Computed values

alpha-Al<sub>2</sub>O<sub>3</sub> (R-3c, no. 167), Ca-Mg pair (CaAl–MgAl), lowest-energy structure taken separately for each charge by DD-r2SCAN (remark: the supercell may bias an open shell's anisotropy; not checked against measurements) -> lowest diagonal component of the elastic dipole tensor in its principal axes, for charge state -1 and a Fermi level at the valence band edge (positive if it swells the crystal) 17.6 eV, middle of the three eigenvalues of the elastic dipole P, charge state q = -1, Fermi level pinned at the VBM, P > 0 for expansion 30.1 eV, elastic dipole tensor, max. principal value (q = -1, E<sub>F</sub> at VBM, > 0 for expansion) 37.1 eV
monoclinic ZrO<sub>2</sub> (P2<sub>1</sub>/c, no. 14), N-Ti pair (NO–TiZr), lowest-energy structure taken separately for each charge by DFT-r2SCAN (remark: the supercell may bias an open shell's anisotropy; not checked against measurements) -> lowest diagonal component of the elastic dipole tensor in its principal axes, for charge state +2 and a Fermi level at the valence band edge (positive if it swells the crystal) -6.4 eV, middle of the three eigenvalues of the elastic dipole P, charge state q = +2, Fermi level pinned at the VBM, P > 0 for expansion -4.9 eV, elastic dipole tensor, max. principal value (q = +2, E<sub>F</sub> at VBM, > 0 for expansion) 1.1 eV
alpha-Ti (P6<sub>3</sub>/mmc, no. 194), Nb-vacancy pair (NbTi–VTi), in the lowest-energy configuration along its migration path by DFT-r2SCAN (remark: a rival form or path lies close; the same calculation in PBEsol missed its lab check) -> lowest eigenvalue of the elastic dipole tensor (positive for lattice expansion) -5.1 eV, P<sub>2</sub>, elastic dipole tensor eigenvalue with P<sub>1</sub> ≤ P<sub>2</sub> ≤ P<sub>3</sub> (positive for expansion) -4.2 eV, P<sub>1</sub> (elastic dipole principal values ordered P<sub>1</sub> ≥ P<sub>2</sub> ≥ P<sub>3</sub>, positive for dilatation of the crystal) -3.1 eV
quartz-type GeO<sub>2</sub>, F-vacancy pair (FO–VO), lowest-energy structure taken separately for each charge by DFT-HSE06 (remark: not checked against measurements) -> lowest diagonal component of the elastic dipole tensor in its principal axes, for charge state +1 and a Fermi level at the valence band edge (positive if it swells the crystal) -4.7 eV, middle of the three eigenvalues of the elastic dipole P, charge state q = +1, Fermi level pinned at the VBM, P > 0 for expansion -3.9 eV, elastic dipole tensor, max. principal value (q = +1, E<sub>F</sub> at VBM, > 0 for expansion) 1.1 eV
zircon-type HfSiO<sub>4</sub>, N interstitial (N<sub>i</sub>), in the lowest-energy configuration along its migration path by DFT-r2SCAN (remark: not checked against measurements) -> lowest diagonal component of the elastic dipole tensor in its principal axes, for charge state +3 and a Fermi level at the valence band edge (positive if it swells the crystal) 1.8 eV, middle of the three eigenvalues of the elastic dipole P, charge state q = +3, Fermi level pinned at the VBM, P > 0 for expansion 14.3 eV, elastic dipole tensor, max. principal value (q = +3, E<sub>F</sub> at VBM, > 0 for expansion) 20.4 eV
GaN, Mg-Zn pair (MgGa–ZnGa), lowest-energy structure taken separately for each charge by DFT-HSE06 (remark: not checked against measurements) -> lowest principal value of the force dipole tensor at defect charge q = 0 (positive when it dilates the crystal) 4.5 eV, intermediate eigenvalue of the elastic dipole tensor in charge state 0 (positive for lattice expansion) 4.7 eV, highest principal component of the elastic dipole tensor, P<sub>max</sub> (charge state 0, positive for expansion of the host) 9.6 eV
MgO (Fm-3m), Li on Mg's site next to Li on Mg's site, in its lowest form at each charge by DFT-HSE06 (remark: the supercell may bias an open shell's anisotropy; not checked against measurements) -> lowest principal value of the force dipole tensor at defect charge q = 0 (positive when it dilates the crystal) -3.1 eV, intermediate eigenvalue of the elastic dipole tensor in charge state 0 (positive for lattice expansion) -0.4 eV, highest principal component of the elastic dipole tensor, P<sub>max</sub> (charge state 0, positive for expansion of the host) 7.1 eV
AlN, C-Mg pair (CN–MgAl), lowest-energy structure taken separately for each charge by DFT-HSE06 (remark: the spin is unsure; not checked against measurements) -> lowest principal value of the force dipole tensor at defect charge q = 0 (positive when it dilates the crystal) 7.4 eV, intermediate eigenvalue of the elastic dipole tensor in charge state 0 (positive for lattice expansion) 10.6 eV, highest principal component of the elastic dipole tensor, P<sub>max</sub> (charge state 0, positive for expansion of the host) 17.4 eV
CuAu-I ordered In<sub>0.5</sub>Ga<sub>0.5</sub>As (P-4m2, no. 115), C-C pair (CAs–CAs), chemically ordered alloy, most stable configuration at every charge state by DFT-r2SCAN (remark: the pair may not be bound; not checked against measurements) -> lowest diagonal component of the elastic dipole tensor in its principal axes, for charge state -2 and a Fermi level at the valence band edge (positive if it swells the crystal) -25.8 eV, middle of the three eigenvalues of the elastic dipole P, charge state q = -2, Fermi level pinned at the VBM, P > 0 for expansion -23.5 eV, elastic dipole tensor, max. principal value (q = -2, E<sub>F</sub> at VBM, > 0 for expansion) -19.1 eV
beta-Ga<sub>2</sub>O<sub>3</sub> (C2/m, no. 12), C-Fe pair (CO–FeGa), lowest-energy structure taken separately for each charge by DD-r2SCAN (remark: the pair may not be bound; the supercell may bias an open shell's anisotropy; not checked against measurements) -> lowest principal value of the force dipole tensor at defect charge q = 0 (positive when it dilates the crystal) -3.9 eV, intermediate eigenvalue of the elastic dipole tensor in charge state 0 (positive for lattice expansion) 11.5 eV, highest principal component of the elastic dipole tensor, P<sub>max</sub> (charge state 0, positive for expansion of the host) 14.7 eV
rutile SnO2 (P42/mnm), Al on Sn's site next to Ta on Sn's site, in its lowest form at each charge by DFT-r2SCAN (remark: not checked against measurements) -> lowest principal value of the force dipole tensor at defect charge q = 0 (positive when it dilates the crystal) -18.6 eV, intermediate eigenvalue of the elastic dipole tensor in charge state 0 (positive for lattice expansion) -13.7 eV, highest principal component of the elastic dipole tensor, P<sub>max</sub> (charge state 0, positive for expansion of the host) -9.7 eV
GaP, substitutional Sn impurity at the P site (SnP), lowest-energy structure taken separately for each charge by DFT-r2SCAN (remark: not checked against measurements) -> lowest principal value of the force dipole tensor at defect charge q = 0 (positive when it dilates the crystal) 4.3 eV, intermediate eigenvalue of the elastic dipole tensor in charge state 0 (positive for lattice expansion) 10.6 eV, highest principal component of the elastic dipole tensor, P<sub>max</sub> (charge state 0, positive for expansion of the host) 10.6 eV